Computed values

amorphous ternary oxide containing indium and gallium in a mole ratio of 2 to 1, O atom (bonded to 3 In; to 4 In without the defect; 2.52 Å from the defect) at interstitial H (charge -1; as H on metal; nearest metals Ga at 1.6 Å, In at 2.5 Å, In at 2.8 Å, In at 3.0 Å and Ga at 3.2 Å)
functional: HSE06 on r2SCAN geometries
remark: such values missed their lab check; a learned potential made the glass; usually not the lowest form at this charge
¹⁷O C_Q: 2.94 MHz

amorphous ternary oxide containing gallium and zinc in a mole ratio of 2 to 1, O atom (bonded to 2 Ga and 1 Zn; 3.38 Å from the defect) at an O vacancy holding one H (charge +1; as H on metal; the missing O was bonded to 2 Ga and 1 Zn; nearest metals Ga at 1.7 Å, Zn at 1.8 Å, Ga at 3.0 Å, Zn at 3.3 Å and Ga at 3.5 Å)
functional: r2SCAN
remark: such values missed their lab check; a learned potential made the glass
¹⁷O C_Q: 5.40 MHz
asymmetry η_Q of the quadrupole coupling tensor: 0.61

a-InGaZnO (In:Ga:Zn = 10:1:1), O atom (bonded to 4 In at 2.11 to 2.35 Å), sample 6, generated by quenching, no defect introduced
functional: LAK on r2SCAN geometries
remark: such values missed their lab check; a learned potential made the glass
¹⁷O C_Q: 3.12 MHz

a-InGaZnO (In:Ga:Zn = 1:1:4), O atom (bonded to 2 In and 2 Zn; 3.41 Å from the defect) (the lower in coupling of 2 such) at an O vacancy (charge +2; the missing O was bonded to 1 In, 1 Ga and 2 Zn; nearest metals Zn at 2.6 Å, In at 2.6 Å, Ga at 2.7 Å, Zn at 2.8 Å and Ga at 3.2 Å)
functional: LAK on r2SCAN geometries
remark: such values missed their lab check; a learned potential made the glass
¹⁷O C_Q: -2.82 MHz

a-InGaZnO (In:Ga:Zn = 1:3:6), O atom (bonded to 1 In, 2 Ga and 1 Zn; 3.11 Å from the defect) at an O vacancy (charge 0; the missing O was bonded to 2 Ga and 1 Zn; nearest metals Ga at 1.5 Å, Ga at 1.6 Å, Zn at 2.4 Å, Ga at 3.3 Å and Zn at 3.5 Å)
functional: r2SCAN
remark: such values missed their lab check; a learned potential made the glass
¹⁷O C_Q: -2.76 MHz
asymmetry η_Q of the quadrupole coupling tensor: 0.70

a-InGaZnO (In:Ga:Zn = 2:3:1), O atom (bonded to 1 In, 2 Ga and 1 Zn; 2.48 Å from the defect) at an O vacancy holding two H (charge 0; as two H on metals; the missing O was bonded to 2 In and 1 Ga; nearest metals Ga at 1.8 Å, In at 2.1 Å, In at 2.5 Å, Ga at 3.0 Å and Zn at 3.0 Å)
functional: LAK on r2SCAN geometries
remark: such values missed their lab check; a learned potential made the glass
¹⁷O C_Q: 1.73 MHz

a-InGaZnO (In:Ga:Zn = 1:3:2), O atom (bonded to 3 Ga; 2.76 Å from the defect) at an O vacancy (charge +2; the missing O was bonded to 2 Ga and 1 Zn; nearest metals Ga at 2.0 Å, Zn at 2.2 Å, Ga at 2.2 Å, Ga at 2.9 Å and Ga at 2.9 Å)
functional: HSE06 on r2SCAN geometries
remark: such values missed their lab check; a learned potential made the glass
¹⁷O C_Q: 6.19 MHz

amorphous ternary oxide containing indium and gallium in a mole ratio of 1 to 2, O atom (bonded to 1 In and 3 Ga; to 3 Ga without the defect; 2.43 Å from the defect) at interstitial H (charge -1; as H on metal; nearest metals Ga at 1.7 Å, In at 2.1 Å, Ga at 2.5 Å, Ga at 3.1 Å and Ga at 3.4 Å)
functional: LAK on r2SCAN geometries
remark: such values missed their lab check; a learned potential made the glass; usually not the lowest form at this charge
¹⁷O C_Q: 2.88 MHz

amorphous ternary oxide containing indium and gallium in a mole ratio of 1 to 1, O atom (bonded to 2 In and 1 Ga at 1.85 to 2.10 Å), sample 7, generated by quenching, no defect introduced
functional: r2SCAN with semicore states
remark: such values missed their lab check; a learned potential made the glass
¹⁷O C_Q: 4.06 MHz

amorphous In-Ga oxide (In:Ga = 1:5), O atom (bonded to 3 Ga; 3.88 Å from the defect) at an O vacancy (charge 0; the missing O was bonded to 3 Ga; nearest metals Ga at 1.4 Å, Ga at 1.7 Å, Ga at 2.8 Å, Ga at 3.1 Å and Ga at 3.3 Å)
functional: HSE06 on r2SCAN geometries
remark: such values missed their lab check; a learned potential made the glass; includes a lasting rearrangement of the glass
¹⁷O C_Q: 6.33 MHz

a-InGaZnO (In:Ga:Zn = 3:2:1), O atom (bonded to 2 In and 2 Ga; 2.79 Å from the defect) at interstitial H (charge +1; as a hydroxyl; nearest metals Ga at 2.4 Å, In at 2.6 Å, Ga at 2.7 Å, Ga at 2.7 Å and In at 3.2 Å)
functional: LAK on r2SCAN geometries
remark: such values missed their lab check; a learned potential made the glass
¹⁷O C_Q: 3.24 MHz

a-InGaZnO (In:Ga:Zn = 1:2:1), O atom (bonded to 1 In, 1 Ga and 2 Zn; 2.36 Å from the defect) at an O vacancy holding one H (charge -1; as H on metal; the missing O was bonded to 1 In, 1 Ga and 1 Zn; nearest metals Ga at 1.6 Å, Zn at 1.7 Å, In at 2.5 Å, Zn at 3.2 Å and Ga at 3.2 Å)
functional: LAK on r2SCAN geometries
remark: such values missed their lab check; a learned potential made the glass; metals trap two of the electrons, and in HSE06 such forms are almost never as stable as charge +1; the sign means little, as η is near 1
¹⁷O C_Q: -1.71 MHz

amorphous ternary oxide containing gallium and zinc in a mole ratio of 1 to 2, O atom (bonded to 2 Ga and 2 Zn; 2.93 Å from the defect) at interstitial H (charge -1; as a hydroxyl; nearest metals Ga at 2.5 Å, Zn at 2.6 Å, Ga at 2.7 Å, Zn at 2.7 Å and Zn at 2.7 Å)
functional: HSE06 on r2SCAN geometries
remark: such values missed their lab check; a learned potential made the glass; metals trap two of the electrons, and in HSE06 such forms are almost never as stable as charge +1
¹⁷O C_Q: 4.62 MHz

a-InGaZnO (In:Ga:Zn = 5:1:6), O atom (bonded to 1 In and 3 Zn; 2.11 Å from the defect) at interstitial H (charge +1; as a hydroxyl; nearest metals Zn at 2.5 Å, Zn at 2.5 Å, Zn at 2.5 Å, Zn at 2.6 Å and Zn at 2.8 Å)
functional: HSE06 on r2SCAN geometries
remark: such values missed their lab check; a learned potential made the glass; includes a lasting rearrangement of the glass
¹⁷O C_Q: -2.15 MHz

amorphous In-Ga-Zn oxide (In:Ga:Zn = 5:1:3), O atom (bonded to 3 In and 1 Zn at 2.04 to 2.27 Å), defect-free, quenched sample 6
functional: LAK on r2SCAN geometries
remark: such values missed their lab check; a learned potential made the glass
¹⁷O C_Q: 1.71 MHz

amorphous Ga-Zn oxide (Ga:Zn = 1:1), O atom (of a hydroxyl; neighbours Zn at 1.92 Å (which has 4 O), Zn at 2.11 Å (4 O), Zn at 2.21 Å (4 O); H at 0.976 Å; 0.98 Å from the defect) at interstitial H (charge +1; as a hydroxyl; nearest metals Zn at 2.4 Å, Zn at 2.4 Å, Zn at 2.4 Å, Zn at 2.7 Å and Ga at 2.7 Å)
functional: r2SCAN
remark: such values missed their lab check; a learned potential made the glass
¹⁷O C_Q: -6.02 MHz
asymmetry η_Q of the quadrupole coupling tensor: 0.75